DFT results

Calculations on the scheelite-type RbReO4(001) surface (13.0-Å-thick slab) with N12-SX yield an E_vac − E_VBM of 8.7 eV.

With r²SCAN, we obtain for the Al2 As1 In2 Sb3(010) surface [#1] (4.4-Å-thick slab) an E_vac − E_VBM of 5.3 eV.

Calculations on a sheet of WMo4S4Se6 [Cm] (2 layers) with r²SCAN (remark: doubtful) yield an E_vac − E_VBM of 5.6 eV.

With HSE06, we obtain for the point defect Zr_Te^0 in a sheet of S4 Te1 Zr1 (supercell size: 36 atoms) an E_vac − E_VBM of 6.6 eV.